Computed values

Formula	Case	Theory	Remark	Quadrupole coupling C_Q of ¹⁷O [MHz]
underdense amorphous InGaZnO₄ of density 5.53 g/cm³	O atom (bonded to 2 In, 1 Ga and 1 Zn; 3.01 Å from the defect) at an O vacancy holding one H (charge -1; as H on metal; the missing O was bonded to 1 Ga and 3 Zn; nearest metals Zn at 2.0 Å, Ga at 2.2 Å, Zn at 2.5 Å, Zn at 2.5 Å and Zn at 2.7 Å)	HSE06 on r²SCAN geometries	such values missed their lab check; a learned potential made the glass; it may ionize in a larger cell; metals trap two of the electrons, and in HSE06 such forms are almost never as stable as charge +1	-3.65